Formula  Space group  System  Method  Remark  Result
MoS3SeW  P3m1  +2% (0001) biaxial strain, out-of-plane dimension fixed  optB88-vdW  -  hole mass (harmonic mean over directions) 0.726 m_e; energy relative to the unstrained cell 12.35 meV/atom; mean in-plane stress, positive in tension 4.998 GPa
Ga7P4As3  Cm  -  PBEsol  -  hole mass (harmonic mean over directions) 0.154 m_e
Ge2O6TiZr  Fm-3m  -  PBE+U  doubtful  hole mass (harmonic mean over directions) 1.624 m_e
β-silicon nitride  P6_3/m  +2.4% [1-100] uniaxial strain  PBE  -  hole mass (harmonic mean over directions) 1.062 m_e
CdZn3Se4  P-43m  -  PBEsol  -  hole mass (harmonic mean over directions) 0.204 m_e; shear modulus (Hill average) 23.75 GPa; Young's modulus (Hill average) 63.05 GPa; elastic constant C11 80.41 GPa; elastic constant C12 51.18 GPa
BaO6PbZr2  Amm2  under biaxial strain of +4.5% in the (001) plane  PBEsol  doubtful  hole mass (harmonic mean over directions) 1.436 m_e
zirconium nitride bromide  -  sheet  RPBE  -  hole mass (harmonic mean over directions) 1.845 m_e
Cd3S2Se  Cm  -0.75% biaxial strain in the (100) plane  TPSS  -  hole mass (harmonic mean over directions) 0.328 m_e
Ga2AlAs3  Imm2  -  PBE+D3  -  hole mass (harmonic mean over directions) 0.117 m_e
Al3Ga2Sb5  Imm2  -2.25% (100) biaxial strain, out-of-plane dimension fixed  rSCAN  -  hole mass (harmonic mean over directions) 0.180 m_e
AgAlTe2  I-42d  -  r²SCAN  -  hole mass (harmonic mean over directions) 0.315 m_e
GaAl3N4  P-43m  +1.8% shear strain between [001] and [110]  PBE  -  hole mass (harmonic mean over directions) 0.688 m_e
O6PbSr2Ti  P4/mmm  -  AM05  -  hole mass (harmonic mean over directions) 0.539 m_e; shear modulus (Hill average) 81.26 GPa; Young's modulus (Hill average) 206.1 GPa; elastic constant C11 286.0 GPa; elastic constant C12 79.28 GPa
InVCGe  R3m  -  PBEsol  -  hole mass (harmonic mean over directions) 1.267 m_e
Ge3N8Si3  R3  -  PBE+D3(BJ)  doubtful  hole mass (harmonic mean over directions) 1.488 m_e
BaO8P2Sr2  R-3m  -  r²SCAN  -  hole mass (harmonic mean over directions) 2.086 m_e
HfO8Ti2Zr  Cm  +1.12% shear, axes [010] and [100]  r²SCAN  doubtful  hole mass (harmonic mean over directions) 5.086 m_e
B4N3P  Cm  under biaxial strain of +0.75% in the (001) plane  r²SCAN  -  hole mass (harmonic mean over directions) 0.352 m_e; energy relative to the unstrained cell 1.551 meV/atom; mean in-plane stress, positive in tension 4.916 GPa
magnesium metagermanate  R32  under biaxial strain of -2.4% in the (0001) plane  PBEsol  doubtful  hole mass (harmonic mean over directions) 2.721 m_e; energy relative to the unstrained cell 14.98 meV/atom
Li2HfF6  P-31m  -  PBE  doubtful  hole mass (harmonic mean over directions) 2.139 m_e
ScInN2  C2/m  -  PBE  -  hole mass (harmonic mean over directions) 0.528 m_e
strontium zirconate  Imma  -  PBEsol  doubtful  hole mass (harmonic mean over directions) 2.198 m_e
CdZnSi2Se6  R3  -  PBEsol  -  hole mass (harmonic mean over directions) 0.851 m_e
HfO6Sr2Zr  Pmm2  -  PBEsol  doubtful  hole mass (harmonic mean over directions) 1.511 m_e